Computed values

formula; case; theory; remark; result
adsorbate-free Ru (0001) facet; "Al atom (in AlCl2; bonded to 2 Cl, and to 3 Ru of the surface) of reacted AlCl3 (split into AlCl2 (on Ru) and Cl (on Ru)), surface concentration Γ = 0.99 nm⁻²"; r2SCAN+rVV10; other products may be lower; "minimum Al–Cl bond length 2.10 angstrom; longest Al–Cl bond length 2.26 angstrom; shortest Al–Ru_surf bond distance 2.51 angstrom; d_max(Al–Ru_surf) 2.90 angstrom; height relative to the topmost heavy atom of the surface before adsorption 2.1 angstrom"
dissociation of adsorbed MoF4 into adsorbed MoF3 and F on Mo(321); -; r2SCAN+rVV10//rev-vdW-DF2; this method puts whole depositions too far uphill; ΔE_rxn (species adsorbed separately) -0.74 eV
BPSG with an atomic ratio B:P:Si = 3:2:14 (modeled as Si28B6P4O75); reaction Si-O + NH3 → Si-NH2 + H-O of one molecule with one Si-O bond, scission of a representative 1.64 Å bond, with 4 O around the attacked silicon and 2 Si subtending 128° at the leaving oxygen; r2SCAN+rVV10; "this method missed its lab check on reaction energies; the glass is a bond-switching model"; reaction energy ΔE referenced to the isolated molecule and the bare glass, negative if favorable 0.71 eV
a free-standing (010) film of 6 cation layers cut from monoclinic (P21/c) Hf0.5Zr0.5O2; Hf and Zr in alternate planes, with 2 H2O taken up on each face per 27 Å² cell; HSE06 on r2SCAN+rVV10 geometries; not checked against measurements; relative energy (references: bulk monoclinic P21/c and free H2O, 0 K) -26.5 meV per cation